ωB97M-V//ωB97X-D3(BJ) run on gaseous TiMe2, name: dimethyltitanium (remark: spin-contaminated) finished: Ti 4s character of the added electron's orbital in the geometry-optimised anion = 49 %, Ti 3d character of the added electron's orbital in the geometry-optimised anion = 20 %, fraction of the excess-electron orbital not spanned by the occupied free-atom shells at the anion equilibrium geometry = 26 %, √⟨r²⟩ of the excess-electron orbital at the anion's equilibrium structure = 2.9 Å
ωB97M-V//ωB97X-D3(BJ) run on gaseous TiHF, name: fluorohydridotitanium (remark: a ground state's spin is unsure; spin-contaminated) finished: Ti 4s character of the added electron's orbital in the geometry-optimised anion = 52 %, Ti 3d character of the added electron's orbital in the geometry-optimised anion = 20 %, fraction of the excess-electron orbital not spanned by the occupied free-atom shells at the anion equilibrium geometry = 25 %, √⟨r²⟩ of the excess-electron orbital at the anion's equilibrium structure = 2.5 Å
ωB97M-V//ωB97X-D3(BJ) run on gaseous Ti(OH), name: hydroxotitanium finished: Ti 4s character of the added electron's orbital in the geometry-optimised anion = 78 %, fraction of the excess-electron orbital not spanned by the occupied free-atom shells at the anion equilibrium geometry = 17 %, √⟨r²⟩ of the excess-electron orbital at the anion's equilibrium structure = 2.7 Å
ωB97M-V//ωB97X-D3(BJ) run on gaseous Ti(NH2)2, name: diamidotitanium finished: Ti 4s character of the added electron's orbital in the geometry-optimised anion = 56 %, Ti 3d character of the added electron's orbital in the geometry-optimised anion = 19 %, fraction of the excess-electron orbital not spanned by the occupied free-atom shells at the anion equilibrium geometry = 21 %, √⟨r²⟩ of the excess-electron orbital at the anion's equilibrium structure = 2.8 Å